DFT results

Crystal; System; Method; Remark; Result
self-trapped holes (a peroxide at charge +2) in amorphous InGaZnO4 of low density (4.75 g/cm³); on atoms within a few Å of an O site at the top of the valence band, originally bonded to Zn at 1.91 Å, Zn at 1.98 Å, In at 2.06 Å; r2SCAN; "a learned potential made the glass; not checked against measurements, and a related check on crystals missed; a single hole may be bound too weakly; one site in one model; the holes would rather be in the valence band"; effective U parameter (correlation energy) 0.48 eV
near-interface Si_C defect in SiO₂/4H-SiC(1-100); a-SiO₂ side, 0.2 Å from interface 1, local coordination 1 O + 3 Si; HSE06; "one site in one model; this method missed its lab check"; "U_eff = E(q+1) + E(q−1) − 2E(q) at q = 0 3.13 eV; U_eff = E(q+1) + E(q−1) − 2E(q) at q = -1 0.36 eV"